compound & symmetry & method & mean Bader charge (La) [e] & mean Bader charge (Sn) [e] & mean Bader charge (Se) [e] \\
\hline
LaSnSe & P4/nmm & r2SCAN+rVV10 & 1.70 & -0.44 & -1.26 \\